When oxygen interstitial defect in a-In-Ga-O, In/Ga = 1/5 (where at net charge 0 the defect is a peroxide dumbbell, its two O ends bound to Ga at 2.00/2.09 Å and 1.87/1.99 Å respectively) is calculated with r²SCAN (remark: a learned potential made the glass; not checked against measurements, and a related check on crystals missed; a single hole may be bound too weakly; one site in one model), the trap depth E$_c$ − E$_t$ (2-/-) is 1.49 eV and the trap level E$_t$ − E$_v$ (2-/-) is 0.60 eV.
When O interstitial in low-density amorphous InGaZnO$_4$ (5.53 g/cm³) (site whose relaxed q = 0 state is a peroxy group, bonds in Å: first O to Ga 1.94 and In 2.19, second O to Ga 2.02 and In 2.14) is calculated with HSE06 (remark: a learned potential made the glass; not checked against measurements, and a related check on crystals missed; a single hole may be bound too weakly; one site in one model), the trap depth E$_c$ − E$_t$ (-/0) is 0.59 eV, the trap depth E$_c$ − E$_t$ (2-/-) is 1.66 eV, the trap level E$_t$ − E$_v$ (-/0) is 1.81 eV and the trap level E$_t$ − E$_v$ (2-/-) is 0.74 eV.
When the Cl_O defect in a-Ga-Zn-O (Ga/Zn = 1/2) (at an O site with original bond lengths of 1.86 and 1.88 Å (Ga–O) and 1.96 Å (Zn–O)) is calculated with HSE06 (relaxed in HSE06) (remark: a learned potential made the glass; not checked against measurements; one site in one model; includes a lasting rearrangement of the glass), the trap depth E$_c$ − E$_t$ (-/+) is -0.36 eV.
When interstitial N in ferroelectric LiNbO3 (R3c) is calculated with HSE06 (remark: a lower state may be missing; the host's gap is unsure; this method missed its lab check), the trap depth E$_c$ − E$_t$ (3-/-) is 0.79 eV.